compound, space group, system, theory, remark, result, measured
Rh supported on Ni-covered Ru(0001) at 190°C under an external strain of −2%, -, -, RPBE, -, "ε_d − E_F -1.78 eV; minimum energy change for swapping with a second-layer atom -0.10 eV; E_ads,CO -1.54 eV", -
NiCuAl3, P3m1, -, r²SCAN, -, volumetric mass density 4.82 g cm⁻³; energy relative to competing phases -10 meV per atom; cohesive energy 4.32 eV/atom; density of states at the Fermi level 0.19 per eV per atom, -
Cs2TeI4, P4/mmm, -, r²SCAN+rVV10, -, average volume per atom 51.0 Å3/atom, -
Zr2Bi2P, P-3m1, -, PBE, -, ΔE_f -0.75 eV/atom, -
Ca2Cu10H, Amm2, -, r²SCAN, -, total magnetic moment per atom 0.00 μ_B/atom, -
CrGa4(110) surface, Im-3m, spin-paired calculation, r²SCAN, -, γ_surf 1.60 J/m², -
Li2BeO2, I-42d, -, G0W0@r²SCAN, -, minimum direct band gap E_g (G0W0 on r2SCAN) 9.98 eV; energy of the minimum direct gap above E_g in r²SCAN-based G₀W₀ 0.00 eV, -
PoOBr2, P21/m, -, r²SCAN+rVV10, -, ΔE_f -0.79 eV/atom, -
"nitrogen-doped Cu2O with a dopant concentration of 10^16 cm⁻³, annealed at 600 °C after growth at 1100 °C, an anion share of 0.05 and a hydrogen partial pressure of 10^0 bar", -, -, VASP (PBEsol with hybrid band edges), "hydrogen from H2 or its compound with the anion, whichever gives it the lower chemical potential", log10 of the compensating charge density in e/cm³ 19.51; log₁₀(solubility/cm⁻³) 16.19; supersaturation expressed as a chemical potential difference -0.0510 eV, -
CsTh3As4, R-3m, -, r²SCAN, -, volumetric mass density 7.43 g cm⁻³; energy relative to competing phases -7 meV per atom; cohesive energy 5.13 eV/atom; density of states at the Fermi level 0.29 per eV per atom, -
rutile-type nickel fluoride, -, -, r²SCAN, -, volumetric mass density 4.84 g cm⁻³; energy relative to competing phases -521 meV per atom; cohesive energy 4.39 eV/atom, "density = 4.7 g/cm³ (298 K), cohesive energy = 4.26 eV per atom (heats of formation)"
YNiGa, Pnma, -, r²SCAN, -, ΔE_f -0.66 eV/atom, -
BaTm2O4, Pnma, -, "a learned potential, on slabs that it relaxed and DFT didn't", -, "area-weighted surface energy of the Wulff shape (MLIP-relaxed slabs, no DFT relaxation) 1.24 J/m²; Wulff area fraction of the main facet family from slabs relaxed with a machine-learning potential but not with DFT 31 %; flatness of the Wulff construction from slabs optimized with a machine-learned interatomic potential and not with DFT 1.07; elongation of the Wulff construction from slabs optimized with a machine learning interatomic potential but not with DFT 1.04; equilibrium morphology sphericity (slabs optimised by ML potential, not by DFT) 0.94", -
SrCa2V2O8, R-3, -, HSE06, -, calculated energy gap 5.32 eV, -
La3Cu4Ge4(114) surface, Immm, -, PET-MAD, -, "adsorption energy of intact H2 from a machine-learned potential, with geometries optimized by the same potential -0.20 eV; machine-learned force field (MLFF) energy of side-by-side H2 dissociation products at MLFF-optimized geometries -0.87 eV", -
Sc2CF2, P-3m1, -, r²SCAN, -, volumetric mass density 3.70 g cm⁻³; energy relative to competing phases -63 meV per atom; cohesive energy 6.18 eV/atom, -
Ba3Cu2Au2, Immm, -, PBE, -, calculated energy gap 0.00 eV, -
YPd4Al8, I4/mmm, -, r²SCAN, -, total magnetic moment per atom 0.00 μ_B/atom, -
SrAl2S4, P4/nbm, -, "r²SCAN+U ΔSCF, scaled to measurement", -, estimated lowest Eu²⁺ 4f→5d absorption energy 2.86 eV, -
MoNiP(11-21) surface, P-62m, -, "learned potential, on a structure that it relaxed and DFT didn't", -, MLIP adsorption energy E_ads of C at the MLIP-relaxed geometry 1.62 eV; MLIP adsorption energy E_ads of O at the MLIP-relaxed geometry -1.10 eV; E_ads(C) − E_ads(O) (MLIP relaxation and energies) 2.72 eV, -
Ca6AlSbO2(211) surface, Fm-3m, -, r²SCAN, -, γ_surf 0.91 J/m², -
"CuGaO2:Mg ([Mg] = 10^20.48 cm⁻³, growth temperature 800 °C, anion share 0.75, Cu share 0.5)", -, -, our DFT code (r²SCAN), -, log10 of the p-type carrier density in 1/cm³ 19.46; log10 of the compensating charge density in e/cm³ 13.86, -
AgIn2I3, R-3, -, r²SCAN+rVV10, -, volumetric mass density 5.89 g cm⁻³; energy relative to competing phases 40 meV per atom; cohesive energy 2.57 eV/atom, -
GaN containing carbon as an impurity, -, -, VASP (PBE+U), -, defect level position above E_v 0.8810 eV; hole capture barrier height 0.205 eV; radiative capture coefficient C_n 0.485 10⁻¹³ cm³/s, -